DFT results

Na3CoMn3S8 (R-3m) was studied in r²SCAN, where its mean Na Bader volume equals 9.3 Å^3, its mean Co Bader volume equals 9.3 Å^3, its mean Mn Bader volume equals 9.7 Å^3 and its mean S Bader volume equals 26.5 Å^3. Within r²SCAN, MnPt₆Sc₅ (Immm) is found to have a mean Sc Bader volume of 9.9 Å^3, a mean Mn Bader volume of 12.0 Å^3 and a mean Pt Bader volume of 24.4 Å^3. Cr₂Si₆Ti (C222) was studied in r²SCAN, where its mean Ti Bader volume equals 9.0 Å^3, its mean Cr Bader volume equals 10.4 Å^3 and its mean Si Bader volume equals 13.7 Å^3. Ge₂LaMn₂ (I4/mmm) was studied in r²SCAN, where its mean La Bader volume equals 22.4 Å^3, its mean Mn Bader volume equals 14.7 Å^3 and its mean Ge Bader volume equals 23.5 Å^3.